Simulation summary

Calculations on a complex of Ca on the Ga site and Ge on the Ga site in β-gallia (C2/m, monoclinic) (charge +1, spin 1/2, on the Ga site with 4 O at a mean 1.84 Å and the Ga site with 6 O at a mean 2.00 Å, about C1 symmetry, nucleus: O with 2 Ga at 1.91 to 2.07 Å and 1 Ca at 2.31 Å, with the most spin) with r2SCAN on HSE06 geometries (remark: in a test radical the isotropic part was over 25% off the all-electron value) yield an isotropic ¹⁷O hyperfine coupling a of -91.3 MHz and an axial ¹⁷O hyperfine coupling b (A∥ = a + 2b) of -109 MHz.
With r2SCAN on HSE06 geometries, we obtain for a complex of N on the O site and a H interstitial in alpha-quartz germanium oxide (charge +1, spin 1/2, about C1 symmetry, nucleus: O with 2 Ge at 1.73 to 1.75 Å, 2.73 Å from the atom with the most spin) (remark: in a test radical the isotropic part was over 25% off the all-electron value) an isotropic ¹⁷O hyperfine coupling a of -9.16 MHz and an axial ¹⁷O hyperfine coupling b (A∥ = a + 2b) of -6.57 MHz.
With r2SCAN on HSE06 geometries, we obtain for a complex of F on the O site and Mg on the Hf site in monoclinic hafnium dioxide (charge 0, spin 1/2, on the O site with 3 Hf at a mean 2.08 Å, about C1 symmetry, nucleus: O with 1 Mg at 2.17 Å and 2 Hf at 2.17 to 2.23 Å, with the most spin) (remark: this charge is never the stable one; in a test radical the isotropic part was over 25% off the all-electron value) an isotropic ¹⁷O hyperfine coupling a of -89.3 MHz and an axial ¹⁷O hyperfine coupling b (A∥ = a + 2b) of -115 MHz.
Calculations on Mg on the Al site in θ-aluminium oxide (charge 0, spin 1/2, on the Al site with 6 O at a mean 1.93 Å, about C1 symmetry, nucleus: O with 3 Al at 1.77 to 1.89 Å, 3.08 Å from the atom with the most spin) with DD-PBE0 on HSE06 geometries (remark: HSE06, which gave the structure, may spread the hole too far) yield an isotropic ¹⁷O hyperfine coupling a of -2.58 MHz, an axial ¹⁷O hyperfine coupling b (A∥ = a + 2b) of -2.75 MHz, a quadrupole coupling eQVzz/h of ¹⁷O of 2.83 MHz and a net spin on the atom (in its Voronoi cell) of 0.013 electrons.
Calculations on a complex of Ti on the Mg site and a Mg vacancy defect in B1 magnesia (charge +2, spin 1, about C2v symmetry, nucleus: O with 5 Mg at 2.04 to 2.07 Å, 3.03 Å from the atom with the most spin, mean of 2 alike) with PBEsol on HSE06 geometries (remark: HSE06, which gave the structure, may spread the hole too far) yield an isotropic ¹⁷O hyperfine coupling a of -4.27 MHz, an axial ¹⁷O hyperfine coupling b (A∥ = a + 2b) of -10.5 MHz, a quadrupole coupling eQVzz/h of ¹⁷O of -1.69 MHz and a net spin on the atom (in its Voronoi cell) of 0.165 electrons.
Calculations on Co on Y's site in cubic Y2O3 (Ia-3) (charge -2, spin 1, on the Y site with 6 O at a mean 2.28 Å, about C1 symmetry, nucleus: O with 1 Co at 2.01 Å and 3 Y at 2.23 to 2.30 Å, 2.01 Å from the atom with the most spin) with hybrid DFT (HSE06) yield an isotropic ¹⁷O hyperfine coupling a of -3.73 MHz, an axial ¹⁷O hyperfine coupling b (A∥ = a + 2b) of 1.20 MHz, a quadrupole coupling eQVzz/h of ¹⁷O of -1.87 MHz, a field-gradient asymmetry η of 0.39, a net spin on the atom (in its Voronoi cell) of 0.010 electrons and a net s spin on the atom (in its PAW sphere) of 0.001 electrons.
With DD-PBE0 on HSE06 geometries, we obtain for a complex of Cu on the Zn site and Ga on the Zn site in wurtzite zinc(II) oxide (charge +1, spin 1/2, about C1 symmetry, nucleus: O with 1 Ga at 1.84 Å, 2 Zn at 2.01 Å and 1 Cu at 2.20 Å, 2.2 Å from the atom with the most spin) an isotropic ¹⁷O hyperfine coupling a of 2.08 MHz, an axial ¹⁷O hyperfine coupling b (A∥ = a + 2b) of 0.56 MHz, a quadrupole coupling eQVzz/h of ¹⁷O of -2.68 MHz and a net spin on the atom (in its Voronoi cell) of 0.000 electrons.
Calculations on a complex of Mg on the Hf site and an O vacancy defect in ordered Hf0.5Zr0.5O2 (Pc, monoclinic) (polar orthorhombic phase, Hf and Zr in alternate (001) planes, charge +1, spin 1/2, on the O site with 2 Hf and 1 Zr at a mean 2.11 Å, about C1 symmetry, nucleus: O with 2 Zr at 2.03 to 2.29 Å and 1 Hf at 2.11 Å, 2.55 Å from the atom with the most spin) with hybrid DFT (HSE06) (remark: this charge is never the stable one) yield an isotropic ¹⁷O hyperfine coupling a of -16.0 MHz, an axial ¹⁷O hyperfine coupling b (A∥ = a + 2b) of -16.2 MHz, a quadrupole coupling eQVzz/h of ¹⁷O of 2.04 MHz, a field-gradient asymmetry η of 0.86, a net spin on the atom (in its Voronoi cell) of 0.093 electrons and a net s spin on the atom (in its PAW sphere) of 0.003 electrons.
With r2SCAN on HSE06 geometries, we obtain for a complex of P on the Si site and an O vacancy defect in HfSiO4 (hafnium orthosilicate) (I41/amd, tetragonal) (charge 0, spin 1/2, about Cs symmetry, nucleus: O with 1 P at 1.61 Å and 2 Hf at 2.25 to 2.31 Å, 2.25 Å from the atom with the most spin) (remark: this charge is never the stable one; in a test radical the isotropic part was over 25% off the all-electron value) an isotropic ¹⁷O hyperfine coupling a of 8.09 MHz and an axial ¹⁷O hyperfine coupling b (A∥ = a + 2b) of 0.74 MHz.
Calculations on Ni on the Zr site in monoclinic zirconium oxide (charge 0, spin 1, about C1 symmetry, nucleus: O with 1 Ni at 1.87 Å and 2 Zr at 2.06 to 2.14 Å, 1.87 Å from the atom with the most spin) with hybrid DFT (HSE06) (remark: a lower, rearranged state exists) yield an isotropic ¹⁷O hyperfine coupling a of -3.51 MHz, an axial ¹⁷O hyperfine coupling b (A∥ = a + 2b) of 3.05 MHz, a quadrupole coupling eQVzz/h of ¹⁷O of -5.75 MHz, a field-gradient asymmetry η of 0.14, a net spin on the atom (in its Voronoi cell) of -0.031 electrons and a net p spin on the atom (in its PAW sphere) of -0.028 electrons.
Calculations on a complex of S on the O site and a F interstitial in α-quartz silicon dioxide (charge 0, spin 1/2, about C1 symmetry, nucleus: O with 2 Si at 1.60 to 1.61 Å, 2.65 Å from the atom with the most spin) with PBEsol on HSE06 geometries yield an isotropic ¹⁷O hyperfine coupling a of -49.9 MHz, an axial ¹⁷O hyperfine coupling b (A∥ = a + 2b) of -11.7 MHz, a quadrupole coupling eQVzz/h of ¹⁷O of -5.09 MHz and a net spin on the atom (in its Voronoi cell) of 0.081 electrons.
With r2SCAN on HSE06 geometries, we obtain for Ir on the Sn site in rutile stannic oxide (charge +1, spin 1, about D2h symmetry, nucleus: O with 1 Ir at 1.94 Å and 2 Sn at 2.15 Å, 1.94 Å from the atom with the most spin, mean of 2 alike) (remark: in a test radical the isotropic part was over 25% off the all-electron value) an isotropic ¹⁷O hyperfine coupling a of -9.68 MHz and an axial ¹⁷O hyperfine coupling b (A∥ = a + 2b) of -8.56 MHz.